AgTeS₂ (Pmn2₁), (010) biaxial strain, ε = +1% by DFT (r2SCAN) → strain energy E_s 0.657 meV per atom, average in-plane stress (σ_xx + σ_yy)/2 (tensile > 0) 0.414 GPa
M-niobium pentoxide (I4/mmm), +2% strain along [110], no Poisson relaxation by CHGNet 0.3.0 (machine-learned potential) → strain energy E_s 4.318 meV per atom, uniaxial stress σ (positive in tension) 4.480 GPa
A15 V₃Ir (Pm-3n), +4.5% shear, axes [110] and [001] by DFT (r2SCAN) → strain energy E_s 9.658 meV per atom, shear stress σ_s 5.042 GPa
Sc2Ni9Ga (P4/mmm), -1.2% biaxial strain in the (001) plane by DFT (r2SCAN) (remark: doubtful) → strain energy E_s 2.290 meV per atom, average in-plane stress (σ_xx + σ_yy)/2 (tensile > 0) -2.522 GPa
ordered Ti₂MnRh₂AuAl₁.₅Ga₀.₅ (Fmm2), -1.5% [010] uniaxial strain by PET-OMAD-S (machine-learned potential) → strain energy E_s 2.036 meV per atom, uniaxial stress σ (positive in tension) -3.005 GPa
HfRh₄In₂Si (P4/mmm), (001) biaxial strain, ε = +2% by DFT-PBEsol (remark: doubtful) → strain energy E_s 6.777 meV per atom
Cd₃SnTe₄ (Pm-3m), +1.5% shear, axes [110] and [001] by CHGNet 0.3.0 (machine-learned potential) → strain energy E_s 0.146 meV per atom, shear stress σ_s 0.097 GPa
Ti3NiS6 (R-3), +1.6% biaxial strain in the (0001) plane, other dimensions held by PET-MAD-S 1.6 (machine-learned potential) → strain energy E_s 5.288 meV per atom, average in-plane stress (σ_xx + σ_yy)/2 (tensile > 0) 3.018 GPa
Cu₂HfSSe₂ (C2/m), +2.4% strain along [010], no Poisson relaxation by DFT (r2SCAN) → strain energy E_s 4.028 meV per atom, uniaxial stress σ (positive in tension) 2.821 GPa
B2 cesium bromide, (110) biaxial strain, ε = -0.8% by PET-OMAD-S (machine-learned potential) → strain energy E_s 0.480 meV per atom, average in-plane stress (σ_xx + σ_yy)/2 (tensile > 0) -0.256 GPa
Ba3Au2Zn2P4 (P-3m1), -1% biaxial strain in the (0001) plane by MACE-MPA-0 (machine-learned potential) → strain energy E_s 1.781 meV per atom, average in-plane stress (σ_xx + σ_yy)/2 (tensile > 0) -1.185 GPa
PdNiSn₄ (P4/mmm), +2.25% [001] uniaxial strain by SevenNet-l3i5 (machine-learned potential) → strain energy E_s 2.151 meV per atom, uniaxial stress σ (positive in tension) 1.378 GPa